First-principles data

[DFT-r2SCAN] TiAu2 in I4/mmm, Mg substituting for Ti, 20% Mg: density of states within about 0.4 eV of the Fermi level = 0.473 states/eV per atom, net spin moment of the cell = 0.000 μB, largest spin moment on one atom = 0.000 μB
[DFT-HSE06] Cu3AsTe4 in I-42m: density of states within about 0.4 eV of the Fermi level = 0.212 states/eV per atom
[DFT-HSE06] Zn₄Pt₂Ba in No. 136, substitutional Ir on the Pt site (Ir_Pt), sublattice concentration 1/8: density of states within about 0.4 eV of the Fermi level = 0.250 states/eV per atom
[DFT-PBEsol] ScSrP in No. 129: density of states within about 0.4 eV of the Fermi level = 0.892 states/eV per atom
[DFT-HSE06] GaPt₆Hf in No. 123, neutral N interstitial (Nᵢ), 32-atom supercell: density of states within about 0.4 eV of the Fermi level = 0.311 states/eV per atom
[DFT-HSE06] Heusler SnCo₂Mn, substitutional Ga on the Co site (Ga_Co), 25% Ga-doped: density of states within about 0.4 eV of the Fermi level = 0.240 states/eV per atom, spin polarisation near the Fermi level = -9.43 %, net spin moment of the cell = 12.36 μB, largest spin moment on one atom = 4.040 μB
[r2SCAN+D4] BaSr2Ag6 in P6/mmm: density of states within about 0.4 eV of the Fermi level = 0.389 states/eV per atom
[DFT-PBEsol] CrTi₂Zr₂N₅ in No. 160: density of states within about 0.4 eV of the Fermi level = 0.369 states/eV per atom, spin polarisation near the Fermi level = -4.09 %, largest spin moment on one atom = 1.907 μB
[DFT-PBEsol] Zn₄PtRhLa₂ in No. 38, neutral vacant La site (Vac_La) (13-fold site), 32-atom supercell (remark: doubtful: it relaxed to a cell whose proportions differ from the given one's by over 8%): density of states within about 0.4 eV of the Fermi level = 0.518 states/eV per atom
[mBEEF] PbPdYb in No. 189, substitutional Au on the Pd site (Au_Pd) (next to 3 Pb and 6 Yb), 16.7% Au-doped (remark: doubtful): density of states within about 0.4 eV of the Fermi level = 0.426 states/eV per atom
[optB88-vdW] W₂NbS₄Te₂ in No. 1: density of states within about 0.4 eV of the Fermi level = 0.435 states/eV per atom
[optB86b-vdW] ordered Hf₀.₅Ti₀.₅Zn in No. 225, substitutional Hg on the Zn site (Hg_Zn), sublattice concentration 1/16: density of states within about 0.4 eV of the Fermi level = 0.672 states/eV per atom
[rVV10] Sn₃Ge₂S₂Se₈ in No. 164: density of states within about 0.4 eV of the Fermi level = 0.300 states/eV per atom
[DFT-r2SCAN] Sc5Rh6Ga in Immm: density of states within about 0.4 eV of the Fermi level = 0.303 states/eV per atom
[DFT-HSE06] Y6SiAs2Se3 in C2/m, neutral Se vacancy (site 2 of 2), 36-atom cell: density of states within about 0.4 eV of the Fermi level = 0.263 states/eV per atom
[DFT-HSE06] CuMn₅Ge₂ in No. 38: density of states within about 0.4 eV of the Fermi level = 0.400 states/eV per atom, spin polarisation near the Fermi level = -41.37 %, largest spin moment on one atom = 4.345 μB